Simulation summary

ScNiPdSi3 (I4/mmm) by r2SCAN -> mean Bader charge (Sc) 1.62 e, mean Bader charge (Ni) -1.24 e, mean Bader charge (Pd) -0.77 e, mean Bader charge (Si) 0.13 e
Mo5Cr (Cmmm) by r2SCAN -> net moment 0.00 μB/atom
monoclinic Au<sub>2</sub>Sr<sub>2</sub>Ba<sub>3</sub> (C2/m) by r2SCAN -> resistivity times mean free path along worst axis 52.2 ×10⁻¹⁶ Ω m², spin polarisation of current 21 %
tetragonal Au1 Ga5 Te8 (P-42m, tetragonal) by r²SCAN+rVV10 -> electron mass (in the ab plane) 0.20 m_e, electron mass (along c) 0.27 m_e
rhombohedral PdNi<sub>3</sub>O<sub>6</sub> (R3) by r²SCAN+U -> electron mass (in the ab plane) 2.3 m_e, electron mass (along c) 1.0 m_e
orthorhombic ReCe<sub>2</sub>C<sub>2</sub> (Pnma) by r2SCAN -> resistivity times mean free path along worst axis 76.0 ×10⁻¹⁶ Ω m²
monoclinic C<sub>4</sub>H<sub>4</sub>N<sub>6</sub>O<sub>2</sub> (P2<sub>1</sub>/c) by r²SCAN+rVV10 -> electron density of states mass 4.3 m_e, effective density of conduction states at 300 K 2.2e+20 per cm³, distance to the next conduction band 0.28 eV, hole mass 4.4 m_e, hole density of states mass 9.9 m_e, effective density of valence states at 300 K 7.8e+20 per cm³
monoclinic C4H5ErN2O7S (P21/c) by r²SCAN+rVV10 -> field gradient Vzz (S) -2.00 ×10²¹ V/m², field gradient's asymmetry (S) 0.97, quadrupole coupling size (S) 3.36 MHz, highest NQR line (S) 1.92 MHz